Simulation summary

scheelite LuNbO4 in I41/a, electrons
functional: HSE06+SOC
highest power factor over relaxation time (300 K): 24 ×10¹⁰ W/(m K² s)
highest power factor over relaxation time (600 K): 37 ×10¹⁰ W/(m K² s)
highest power factor over relaxation time (900 K): 39 ×10¹⁰ W/(m K² s)